Simulation summary

Calculations on H at an interstitial site in amorphous In-Ta oxide (In:Ta = 5:1 at. ratio) (defect charge -1, H bridging In and Ta at 1.73 and 1.96 Å respectively, H to nearest O 2.33 Å) with r2SCAN meta-GGA (remark: a learned potential made the glass; this method's wavenumbers just missed their lab check) yield a highest hydrogen mode frequency, harmonic of 1996 cm^-1 and a Bader charge of the hydrogen atom of -0.46 e.

With r2SCAN meta-GGA, we obtain for interstitial H in amorphous In2O3 (in cells of 150 atoms) (charge -1, with H bonded to In at 1.82 Å, In at 1.90 Å, and 2.40 Å from the nearest O) (remark: a learned potential made the glass; this method's wavenumbers just missed their lab check) a highest hydrogen mode frequency, harmonic of 1575 cm^-1 and a Bader charge of the hydrogen atom of -0.40 e.